crystal  symmetry  functional  real part ε<sub>1</sub> of the complex permittivity for 633 nm light  ε″(633 nm)
LaMgRhSn<sub>2</sub>  #129  DFT-r2SCAN  -0.81  20
LaZrSn  #129  DFT-r2SCAN  8.1  18
HfRhZn<sub>2</sub>  #59  DFT-r2SCAN  5.1  22
Co2ZnSi  Fm-3m  DFT-r2SCAN  0.63  17